TiCl2 [P-3m1], at 1 GPa
functional: DFT-HSE06
calculated bandgap: 0.0 eV